First-principles data

compound	case	theory	remark	result
MoO₂I₂* → MoOI₂* + O* on Mo(110) precovered with 3.6 C₂H₅/nm²	cell cross-section 1.12 nm^2	harmonic transition-state theory on optB88-vdW//rev-vdW-DF2	the same calculation in rev-vdW-DF2 missed its lab check on clean surfaces' barriers; the layer rearranges into a higher form than its reference, and a lower one may exist; may be too fast, as any rise to the separated fragments isn't counted	base-10 logarithm of the forward reaction rate constant in s⁻¹ at 200 °C 5.6; base-10 logarithm of the forward reaction rate constant in s⁻¹ at 300 °C 6.8; base-10 logarithm of the forward reaction rate constant in s⁻¹ at 400 °C 7.7; log10 of the reactive uptake coefficient at 300 °C, excluding site blocking by the layer 0.0
surface reaction SiCl₃CH₃_ads → CH₃_ads + SiCl₃_ads on Mo₅Si₃(110), Si termination	-	harmonic transition-state theory on r2SCAN+rVV10//rev-vdW-DF2	the same calculation in rev-vdW-DF2 missed its lab check on barriers; a lower path, on which other bonds change too, may exist; only an estimate, as no saddle converged	base-10 logarithm of the forward reaction rate constant in s⁻¹ at 200 °C -3.5; base-10 logarithm of the forward reaction rate constant in s⁻¹ at 300 °C -0.8; base-10 logarithm of the forward reaction rate constant in s⁻¹ at 400 °C 1.1; log10 of the reverse rate constant in s⁻¹ at 300 °C, per site at unit coverages -5.1; log₁₀ of the surface reaction probability per collision from the gas phase at 300 °C -13.3
reaction Mo(cyclo[CCHCHCHCHCH])(C6H6)* → Mo(C6H6)* + cyclo[CCHCHCHCHCH]* on Mo/Si-terminated tetragonal MoSi2(110)	-	harmonic transition-state theory on RPBE//rev-vdW-DF2	-	base-10 logarithm of the forward reaction rate constant in s⁻¹ at 200 °C 5.6; base-10 logarithm of the forward reaction rate constant in s⁻¹ at 300 °C 6.9; base-10 logarithm of the forward reaction rate constant in s⁻¹ at 400 °C 7.8; log10 of the reverse rate constant in s⁻¹ at 300 °C, per site at unit coverages 8.6
reaction Hf(NH2)CpCl3* → Hf(NH2)CpCl2* + Cl* on Hf/N-terminated HfN(100)	-	harmonic transition-state theory on r2SCAN+rVV10//rev-vdW-DF2	the same calculation in rev-vdW-DF2 missed its lab check on barriers	base-10 logarithm of the forward reaction rate constant in s⁻¹ at 200 °C 7.5; base-10 logarithm of the forward reaction rate constant in s⁻¹ at 300 °C 8.3; base-10 logarithm of the forward reaction rate constant in s⁻¹ at 400 °C 8.9; log10 of the reverse rate constant in s⁻¹ at 300 °C, per site at unit coverages 2.0
reaction Co(iPr-dad)2* → Co(CH3CH(CH3)NCHCNCH(CH3)CH3)(iPr-dad)* + H* on Co/Si-terminated CoSi(100) precovered with 0.6 iPr-dad per nm²	1.56 nm² cell, iPr-dad: 1,4-diisopropyl-1,4-diazabutadiene	harmonic transition-state theory on r2SCAN+rVV10//rev-vdW-DF2	the same calculation in rev-vdW-DF2 missed its lab check on clean surfaces' barriers; the energy of spin polarization is rev-vdW-DF2's; the slab's lower magnetic state isn't used; may be too fast, as any rise to the separated fragments isn't counted	base-10 logarithm of the forward reaction rate constant in s⁻¹ at 200 °C 8.5; base-10 logarithm of the forward reaction rate constant in s⁻¹ at 300 °C 9.3; base-10 logarithm of the forward reaction rate constant in s⁻¹ at 400 °C 9.9
reaction AlH(iPr-amd)* → Al(iPr-amd)* + H* on Co(0001)	iPr-amd: N,N'-diisopropylacetamidinate	harmonic transition-state theory on RPBE//rev-vdW-DF2	-	base-10 logarithm of the forward reaction rate constant in s⁻¹ at 200 °C 8.7; base-10 logarithm of the forward reaction rate constant in s⁻¹ at 300 °C 9.4; base-10 logarithm of the forward reaction rate constant in s⁻¹ at 400 °C 9.9
CH₄_ads → CH₃_ads + H_ads on aluminum-terminated NiAl(100)	-	harmonic transition-state theory on RPBE//rev-vdW-DF2	-	base-10 logarithm of the forward reaction rate constant in s⁻¹ at 200 °C -1.0; base-10 logarithm of the forward reaction rate constant in s⁻¹ at 300 °C 0.9; base-10 logarithm of the forward reaction rate constant in s⁻¹ at 400 °C 2.2; log10 of the reverse rate constant in s⁻¹ at 300 °C, per site at unit coverages -1.5; log₁₀ of the surface reaction probability per collision from the gas phase at 300 °C -11.9
decomposition of adsorbed Rh(CH₂CHCH₂)₃ to adsorbed Rh(CH₂CHCH₂)₂ and adsorbed CH₂CHCH₂ on Rh(111) with 3.8 preadsorbed I atoms per nm²	cell cross-section 1.57 nm^2	harmonic transition-state theory on r2SCAN+rVV10//rev-vdW-DF2	the same calculation in rev-vdW-DF2 missed its lab check on clean surfaces' barriers; only an estimate, as no saddle converged; the slab's lower magnetic state isn't used	base-10 logarithm of the forward reaction rate constant in s⁻¹ at 200 °C 11.2; base-10 logarithm of the forward reaction rate constant in s⁻¹ at 300 °C 11.5; base-10 logarithm of the forward reaction rate constant in s⁻¹ at 400 °C 11.7; log10 of the reverse rate constant in s⁻¹ at 300 °C, per site at unit coverages -6.7
the reaction Ru(Me-amd)2(CO)2* → Ru(Me-amd)(CO)2* + Me-amd* on Al-terminated RuAl(100) precovered with 13.6 H per nm²	1.61 nm² cell, Me-amd: N,N'-dimethylacetamidinate	harmonic transition-state theory on rev-vdW-DF2	this method missed its lab check on clean surfaces' barriers; the barrier may be far too high, as the path may not begin at the reactant's lowest pose; DFT didn't follow the whole path; may be too fast, as any rise to the separated fragments isn't counted	base-10 logarithm of the forward reaction rate constant in s⁻¹ at 200 °C 0.2; base-10 logarithm of the forward reaction rate constant in s⁻¹ at 300 °C 2.4; base-10 logarithm of the forward reaction rate constant in s⁻¹ at 400 °C 3.9
the reaction Ni(CO)4* → Ni(CO)3* + CO* on Si-terminated NiSi2(111) precovered with 5.2 CH3 per nm²	1.15 nm² cell	harmonic transition-state theory on r2SCAN+rVV10//rev-vdW-DF2	the same calculation in rev-vdW-DF2 missed its lab check on clean surfaces' barriers; may be too fast, as any rise to the separated fragments isn't counted	base-10 logarithm of the forward reaction rate constant in s⁻¹ at 200 °C 7.3; base-10 logarithm of the forward reaction rate constant in s⁻¹ at 300 °C 7.9; base-10 logarithm of the forward reaction rate constant in s⁻¹ at 400 °C 8.3
reaction Ru(chd)(cymene)* → Ru(chd)(cyclo[C(CH(CH₃)₂)CHCHC(CH₂)CHCH])* + H* on ruthenium(0001) covered beforehand with 5.7 CO per nm²	1.59 nm² cell, chd: 1,3-cyclohexadiene, cymene: p-cymene	harmonic transition-state theory on optB88-vdW//rev-vdW-DF2	the same calculation in rev-vdW-DF2 missed its lab check on clean surfaces' barriers; may be too fast, as any rise to the separated fragments isn't counted	base-10 logarithm of the forward reaction rate constant in s⁻¹ at 200 °C 7.4; base-10 logarithm of the forward reaction rate constant in s⁻¹ at 300 °C 8.4; base-10 logarithm of the forward reaction rate constant in s⁻¹ at 400 °C 9.2
the reaction SiHCl3* → SiHCl2* + Cl* on Si-terminated MnP-type RhSi(011) (axes b < a < c) precovered with 12.6 Si per nm²	1.58 nm² cell	harmonic transition-state theory on RPBE//rev-vdW-DF2	the search may have missed a lower arrangement of the layer; the saddle is mainly another motion than the bond's breaking; the reactant is unbound in this method, so this means little	base-10 logarithm of the forward reaction rate constant in s⁻¹ at 200 °C 4.3; base-10 logarithm of the forward reaction rate constant in s⁻¹ at 300 °C 5.7; base-10 logarithm of the forward reaction rate constant in s⁻¹ at 400 °C 6.7
reaction Cu(cod)* → Cu(cyclo[CH2CH2CHCHCH2CHCHCH])* + H* on Al/Cu-terminated θ-CuAl2(101)	cod: 1,5-cyclooctadiene	harmonic transition-state theory on optB88-vdW//rev-vdW-DF2	the same calculation in rev-vdW-DF2 missed its lab check on barriers	base-10 logarithm of the forward reaction rate constant in s⁻¹ at 200 °C 3.4; base-10 logarithm of the forward reaction rate constant in s⁻¹ at 300 °C 4.8; base-10 logarithm of the forward reaction rate constant in s⁻¹ at 400 °C 5.9; log10 of the reverse rate constant in s⁻¹ at 300 °C, per site at unit coverages 4.7
reaction HCO* → CO* + H* on Al-terminated D023-ZrAl₃(110)	-	harmonic transition-state theory on RPBE//rev-vdW-DF2	the barrier may be too low, as DFT didn't follow the whole path	base-10 logarithm of the forward reaction rate constant in s⁻¹ at 200 °C 3.6; base-10 logarithm of the forward reaction rate constant in s⁻¹ at 300 °C 5.4; base-10 logarithm of the forward reaction rate constant in s⁻¹ at 400 °C 6.6; log10 of the reverse rate constant in s⁻¹ at 300 °C, per site at unit coverages 3.2
the reaction SiH3CH3* → SiH2CH3* + H* on Si-terminated NbSi2(10-12) precovered with 5.2 I per nm²	1.53 nm² cell	harmonic transition-state theory on r2SCAN+rVV10//rev-vdW-DF2	the same calculation in rev-vdW-DF2 missed its lab check on clean surfaces' barriers; the surface itself rearranges; an adsorbed state may be short-lived; the layer rearranges into a higher form than its reference, and a lower one may exist	base-10 logarithm of the forward reaction rate constant in s⁻¹ at 200 °C 11.4; base-10 logarithm of the forward reaction rate constant in s⁻¹ at 300 °C 11.3; base-10 logarithm of the forward reaction rate constant in s⁻¹ at 400 °C 11.2
SiH₂I₂* → SiHI₂* + H* on CoSi₂(111), Si-terminated, 1.8 PF₃ nm⁻² precoverage	cell cross-section 1.12 nm^2	harmonic transition-state theory on rev-vdW-DF2	this method missed its lab check on clean surfaces' barriers	base-10 logarithm of the forward reaction rate constant in s⁻¹ at 200 °C 7.9; base-10 logarithm of the forward reaction rate constant in s⁻¹ at 300 °C 8.7; base-10 logarithm of the forward reaction rate constant in s⁻¹ at 400 °C 9.3; log10 of the reverse rate constant in s⁻¹ at 300 °C, per site at unit coverages 0.4
reaction Al(C2H5)(hfac)* → Al(hfac)* + C2H5* on Al/Cu-terminated η2-CuAl(001) (axes b < c < a)	hfac: hexafluoroacetylacetonate	harmonic transition-state theory on r2SCAN+rVV10//rev-vdW-DF2	the same calculation in rev-vdW-DF2 missed its lab check on barriers	base-10 logarithm of the forward reaction rate constant in s⁻¹ at 200 °C -4.9; base-10 logarithm of the forward reaction rate constant in s⁻¹ at 300 °C -1.9; base-10 logarithm of the forward reaction rate constant in s⁻¹ at 400 °C 0.2; log10 of the reverse rate constant in s⁻¹ at 300 °C, per site at unit coverages 4.5
F transfer from adsorbed SiFI₂ to the Ni/Si-terminated NiSi(010) surface (unit cell with b < a < c) to give SiI₂* and F*	-	harmonic transition-state theory on optB88-vdW//rev-vdW-DF2	the same calculation in rev-vdW-DF2 missed its lab check on barriers; further bonds break past the saddle	base-10 logarithm of the forward reaction rate constant in s⁻¹ at 200 °C 7.5; base-10 logarithm of the forward reaction rate constant in s⁻¹ at 300 °C 8.4; base-10 logarithm of the forward reaction rate constant in s⁻¹ at 400 °C 9.0; log10 of the reverse rate constant in s⁻¹ at 300 °C, per site at unit coverages 2.5
Ir(acac)3* → Ir(acac)2* + acac* on Zn-precovered Ir(111) (15.5 Zn/nm²)	1.61 nm² cell, acac: acetylacetonate	harmonic transition-state theory on optB88-vdW//rev-vdW-DF2	the same calculation in rev-vdW-DF2 missed its lab check on clean surfaces' barriers; may be too fast, as any rise to the separated fragments isn't counted	base-10 logarithm of the forward reaction rate constant in s⁻¹ at 200 °C -7.7; base-10 logarithm of the forward reaction rate constant in s⁻¹ at 300 °C -4.3; base-10 logarithm of the forward reaction rate constant in s⁻¹ at 400 °C -1.9; log₁₀ of the surface reaction probability per collision from the gas phase at 300 °C -16.9
elementary step HI* → H* + I* on the (110) surface of RhAl terminated by both Al and Rh, pre-covered with 4.9 I per nm²	cell cross-section 1.01 nm^2	harmonic transition-state theory on r2SCAN+rVV10//rev-vdW-DF2	the same calculation in rev-vdW-DF2 missed its lab check on clean surfaces' barriers; an adsorbed state may be short-lived; a lower path, on which other bonds change too, may exist	base-10 logarithm of the forward reaction rate constant in s⁻¹ at 200 °C 8.7; base-10 logarithm of the forward reaction rate constant in s⁻¹ at 300 °C 9.3; base-10 logarithm of the forward reaction rate constant in s⁻¹ at 400 °C 9.8
elementary step *SiH₃Br → *SiH₃ + *Br on the Si/Ti-terminated (131) facet of TiSi₂ (C54 structure, a < b < c)	-	harmonic transition-state theory on r2SCAN+rVV10//rev-vdW-DF2	the same calculation in rev-vdW-DF2 missed its lab check on barriers; the saddle has no imaginary mode on a rigid slab; it probably has a faster way to split; the saddle is mainly another motion than the bond's breaking	base-10 logarithm of the forward reaction rate constant in s⁻¹ at 200 °C 6.8; base-10 logarithm of the forward reaction rate constant in s⁻¹ at 300 °C 7.9; base-10 logarithm of the forward reaction rate constant in s⁻¹ at 400 °C 8.6; log10 of the reverse rate constant in s⁻¹ at 300 °C, per site at unit coverages -3.1; log₁₀ of the surface reaction probability per collision from the gas phase at 300 °C 0.0
SiHI₃* scission to SiI₃* + H* on Si-terminated ZrSi₂ (021) (axis convention c < a < b)	-	harmonic transition-state theory on r2SCAN+rVV10//rev-vdW-DF2	the same calculation in rev-vdW-DF2 missed its lab check on barriers; the path may rise further; only an estimate, as no saddle converged	base-10 logarithm of the forward reaction rate constant in s⁻¹ at 200 °C 11.4; base-10 logarithm of the forward reaction rate constant in s⁻¹ at 300 °C 11.6; base-10 logarithm of the forward reaction rate constant in s⁻¹ at 400 °C 11.7; log10 of the reverse rate constant in s⁻¹ at 300 °C, per site at unit coverages -1.5; log₁₀ of the surface reaction probability per collision from the gas phase at 300 °C -0.2
the reaction Ta(CH3O)2(NH3)* → Ta(CH3O)2(NH2)* + H* on N-terminated ε-TaN(10-11)	-	harmonic transition-state theory on r2SCAN+rVV10//rev-vdW-DF2	the same calculation in rev-vdW-DF2 missed its lab check on barriers	base-10 logarithm of the forward reaction rate constant in s⁻¹ at 200 °C 7.2; base-10 logarithm of the forward reaction rate constant in s⁻¹ at 300 °C 8.1; base-10 logarithm of the forward reaction rate constant in s⁻¹ at 400 °C 8.8; log10 of the reverse rate constant in s⁻¹ at 300 °C, per site at unit coverages -4.8
reaction Al(CH3CH(CH2)CH3)3* → Al(CH3CH(CH2)CH3)2* + CH3CH(CH2)CH3* on Al/Sc-terminated Al3Sc(111) precovered with 2.0 acac per nm²	2.03 nm² cell, acac: acetylacetonate	harmonic transition-state theory on RPBE//rev-vdW-DF2	the layer rearranges into a higher form than its reference, and a lower one may exist; may be too fast, as any rise to the separated fragments isn't counted; the reactant is unbound in this method, so this means little	base-10 logarithm of the forward reaction rate constant in s⁻¹ at 200 °C 13.0; base-10 logarithm of the forward reaction rate constant in s⁻¹ at 300 °C 13.1; base-10 logarithm of the forward reaction rate constant in s⁻¹ at 400 °C 13.1
surface reaction CH₃N(CH₃)CH₂CH₂NCH_ads → CH₃N(CH₃)CH₂CH₂N_ads + CH_ads on Ni₂Al₃(101̄1), Al termination	-	harmonic transition-state theory on RPBE//rev-vdW-DF2	-	base-10 logarithm of the forward reaction rate constant in s⁻¹ at 200 °C 0.7; base-10 logarithm of the forward reaction rate constant in s⁻¹ at 300 °C 2.9; base-10 logarithm of the forward reaction rate constant in s⁻¹ at 400 °C 4.5; log10 of the reverse rate constant in s⁻¹ at 300 °C, per site at unit coverages -10.5
SiH₃CH₃* ⟶ SiH₂CH₃* + H* on a 7.6 nm⁻² F-precovered, Si-terminated PtSi(011) surface (b < a < c)	cell cross-section 1.58 nm^2	harmonic transition-state theory on optB88-vdW//rev-vdW-DF2	the same calculation in rev-vdW-DF2 missed its lab check on clean surfaces' barriers; the surface itself rearranges; the layer rearranges into a lower form than its reference; it may split as it lands; the layer has a lower arrangement that the search missed; the saddle has no imaginary mode on a rigid slab; counts from the reactant's rearranged layer; the top may be too high, as its layer is in a higher form than the reactant's; may include a further rebuilding of the surface	base-10 logarithm of the forward reaction rate constant in s⁻¹ at 200 °C 4.6; base-10 logarithm of the forward reaction rate constant in s⁻¹ at 300 °C 5.9; base-10 logarithm of the forward reaction rate constant in s⁻¹ at 400 °C 6.8
decomposition of SiH₂I₂* to SiHI₂* + H* over silicon-terminated tetragonal WSi₂(112) with preadsorbed iodine (5.6 atoms/nm²)	cell cross-section 1.24 nm^2	harmonic transition-state theory on RPBE//rev-vdW-DF2	the surface itself rearranges; the layer has a lower arrangement that the search missed; the barrier may be too high, as the path starts above the reactants' lowest state; the layer rearranges into a higher form than its reference, and a lower one may exist; may include a further rebuilding of the surface; a lower path, on which other bonds change too, may exist; the reactant is unbound in this method, so this means little	base-10 logarithm of the forward reaction rate constant in s⁻¹ at 200 °C -24.1; base-10 logarithm of the forward reaction rate constant in s⁻¹ at 300 °C -17.7; base-10 logarithm of the forward reaction rate constant in s⁻¹ at 400 °C -13.2